Calculated properties

An In atom (bonded to 5 O; to 4 O without the defect; 3.94 Å from the defect) at an O vacancy holding one H (charge -1; as H on metal; the missing O was bonded to 1 In and 2 Zn; nearest metals In at 1.7 Å, Zn at 1.8 Å, Zn at 1.9 Å, Zn at 2.5 Å and Zn at 3.2 Å) in InGaZnO4 in a low-density amorphous state at 5.24 g/cm³ was studied in LAK on r2SCAN geometries (remark: such values missed their lab check, which had only other elements; a learned potential made the glass; metals trap two of the electrons, and in HSE06 such forms are almost never as stable as charge +1; the sign means little, as η is near 1), where its quadrupole coupling constant C_Q of ¹¹⁵In equals -189 MHz.